Simulation summary

Task: estimate the r2SCAN result for Sc$_{4}$P$_{3}$Te [P6$_{3}$/mmc].
Answer: shear modulus 64 GPa and Young's modulus 157 GPa

Task: estimate the r2SCAN+rVV10 result for Ag2SiO3 [P212121].
Answer: shear modulus 19 GPa and Young's modulus 53 GPa

Q: What does r2SCAN give for Heusler Ni2MnSn [Fm-3m]?
A: The shear modulus is 46 GPa and the Young's modulus is 126 GPa.

Task: estimate the r2SCAN result for Tl2VF6 [I4/mmm].
Answer: shear modulus 6 GPa and Young's modulus 18 GPa

Task: estimate the r2SCAN result for Cr$_{4}$TiZr [P$\bar{3}$m1].
Answer: shear modulus 52 GPa and Young's modulus 137 GPa

Task: estimate the r2SCAN result for Ti$_{2}$ThO$_{6}$ [P$\bar{3}$1m].
Answer: shear modulus 70 GPa and Young's modulus 188 GPa

Task: estimate the r2SCAN result for CdY$_{3}$N [Imma].
Answer: shear modulus 55 GPa and Young's modulus 137 GPa

Task: estimate the r2SCAN result for Rh$_{5}$La$_{2}$B$_{4}$ [Fmmm].
Answer: shear modulus 91 GPa and Young's modulus 234 GPa